DFT results

copper indium selenide (P-4m2, #115) by r²SCAN => Debye temperature from elastic constants 230.0 K [experimental value: CuInSe2 (chalcopyrite, I-42d): Debye temperature = 218 K]
SrInAlTe4 (strontium indium aluminum telluride) (P4/nbm, #125) by PBEsol => Debye temperature from elastic constants 172.5 K
KTlS (potassium thallium sulfide) (P3m1, #156) by LDA => Debye temperature from elastic constants 154.7 K
SrV2PdS8 (strontium vanadium palladium sulfide) (P-3, #147) by LDA+U => Debye temperature from elastic constants 287.1 K
In4NP2As (Cm, #8) by PBEsol => Debye temperature from elastic constants 280.9 K
Pb4SnTe5 (lead tin telluride) (I4/mmm, #139) by PBEsol => Debye temperature from elastic constants 192.9 K
Mg2GaSbN4 (Pmn2_1, #31) by PBEsol => Debye temperature from elastic constants 534.0 K
intermetallic InPtPd2 (P4/mmm, #123) by PBEsol => Debye temperature from elastic constants 274.9 K
HfWSi (hafnium tungsten silicide) (Pnma, #62) by r²SCAN => Debye temperature from elastic constants 390.2 K
CaMg2Se3 (calcium magnesium selenide) (Immm, #71) by PET-MAD-S 1.6 (machine-learned potential) => Debye temperature from elastic constants 362.3 K
intermetallic TiCuIn (P6_3/mmc, #194) by HSE06 => Debye temperature from elastic constants 363.6 K
BaScPdCd (R3m) by PBEsol => Debye temperature from elastic constants 184.8 K
Be2SnSiAs4 (I-4, #82) by PBEsol => Debye temperature from elastic constants 387.7 K
KLi2SbS4 (I-42m, #121) by PBEsol => Debye temperature from elastic constants 267.2 K
CuAu-ordered InCuS2 by PET-OMAD-S (machine-learned potential) => Debye temperature from elastic constants 267.5 K [experimental value: InCuS2 (chalcopyrite, I-42d): Debye temperature = 273 K (low-temperature limit, T to 0 K)]
intermetallic Ti2WNi (P4/mmm, #123) by PBEsol => Debye temperature from elastic constants 345.7 K